Calculated properties

- Fe5Hf in F-43m, ε_[110] = +2.4%, uniaxial: r2SCAN (remark: without LO-TO splitting) highest-frequency Γ mode without LO–TO splitting 402 1/cm
- Ga2Mn2YC in P4/mmm, ε_[100] = -1%, uniaxial: MACE-MPA-0 (machine-learned potential) (remark: without LO-TO splitting) highest-frequency Γ mode without LO–TO splitting 501 1/cm
- AgLiAu6 in Cmmm: r2SCAN (remark: without LO-TO splitting) highest-frequency Γ mode without LO–TO splitting 271 1/cm
- α-magnesium hydride, under an applied pressure of 1.5 GPa: PBEsol (remark: without LO-TO splitting) highest-frequency Γ mode without LO–TO splitting 1527 1/cm